Simulation summary

crystal	symmetry	case	theory	result	lab value
LuTaP2	P63/mmc	-	r2SCAN	shear modulus of elasticity 88 GPa; Young's modulus E 218 GPa	-
CuLa2Ge3	P-6m2	-	isotropic Eliashberg theory in r2SCAN	isotropic Eliashberg T_c 3.7 K	-
AlTi2C MAX phase	P6_3/mmc	spin-orbit: if heavy	phonons alone in r2SCAN, at 300 K	resistivity due to phonon scattering at 300 K, calculated with the r2SCAN functional and any correction for spin-orbit interaction 11.14 micro-ohm cm; r2SCAN electron mean free path at 300 K, including any spin-orbit correction 15.7 nm	-
V3BiLa2O12	C2/c	-	r2SCAN	computed electronic band gap 3.02 eV	-
Y5Bi4S	R-3m	-	PBEsol	bulk modulus B 65 GPa	-
tetraindium triselenide (In4Se3)	Pnnm	-	r2SCAN	computed electronic band gap 0.51 eV	band gap 0.65 eV
Ga7Fe16Hf6	I4/mmm	-	r2SCAN	volume per atom 14.4 Å³ per atom	-
Zr5O2S8	C2/m	-	r2SCAN+rVV10	computed smallest direct gap 1.55 eV	-
ScTiWC3	P3m1	-	r2SCAN	ΔE_f -0.59 eV per atom	-
Pb2GeTa4O13	P1	temperature: 300	r2SCAN	r2SCAN phonon thermal conductivity κ_ph in the direction of best heat conduction at 300 K 2.02 W/mK; lattice contribution to the thermal conductivity at 300 K (directional average, single isotope per element, r2SCAN + BTE) 1.77 W/mK; fractional four-phonon contribution to the inverse lifetime of heat-carrying phonons at 300 K from Boltzmann transport theory at the r2SCAN level 10.8 %; thermal-conductivity-weighted median phonon mean free path at 300 K from r2SCAN BTE calculations 4.7 nm; a-axis lattice thermal conductivity at 300 K (r2SCAN, phonon BTE) 1.57 W/mK; lattice thermal cond. κ_latt ∥ b (T = 300 K, r2SCAN, Boltzmann eq.) 1.78 W/mK	-
AuSi2	Pbca	-	rev-vdW-DF2	volume per atom 17.8 Å³ per atom	-
PF3	Cmc21	-	the Bethe-Salpeter equation for an X-ray absorption spectrum (on r2SCAN's bands)	Bethe–Salpeter P 1s photoabsorption cross section at the lowest-energy peak 1.25 Mb	-